Simulation summary

1. Li5RhO5 in C2/m: DFT (r2SCAN) computed band gap Eg 0.00 eV
2. Mn2AsPO7 in Cm: r²SCAN+U principal component of the electric field gradient at the manganese site -3.70 ×10²¹ V/m², EFG asymmetry parameter η at the Mn site 0.96, magnitude of the Mn quadrupole coupling constant 29.6 MHz, position of the highest-frequency peak in the manganese NQR spectrum 7.87 MHz, principal component of the electric field gradient at the arsenic site 17.9 ×10²¹ V/m², EFG asymmetry parameter η at the As site 0.06
3. Hf3Co2Si3 in Cmcm: DFT (r2SCAN) shortest Co–Si bond length 2.25 Å, shortest Hf–Si bond length 2.66 Å
4. intermetallic MnFe in Pmmn, No. 59: DFT (r2SCAN) density of electronic states at εF 0.41 per eV per atom
5. C₁₈H₁₆CdN₁₄O₂ in P1̄, No. 2: r²SCAN+rVV10 dE_g/dP -55.1 meV/GPa, computed volume deformation potential of the band gap aV 1.27 eV, computed rate of change of the minimum vertical gap with the natural logarithm of volume 1.32 eV, bulk modulus under hydrostatic loading 23.0 GPa
6. C₅H₁₅Cl₂NPW in P1̄, No. 2: r²SCAN+rVV10 conduction-band effective mass at 9° from the a axis 2.8 m₀, electron effective mass along a direction 16° from [011̄] 8.5 m₀, electron effective mass along a direction 16° from [111] 20 m₀
7. Heusler Ru₂TiGa in Fm3̄m, No. 225: DFT (r2SCAN) ε″ (interband, 3 eV) 29, ε″ (interband, 5 eV) 12
8. C7H4AsF7N4S3 in P-1: hybrid DFT (HSE06) computed minimum direct band gap 2.49 eV, computed fundamental gap including spin–orbit effects 2.43 eV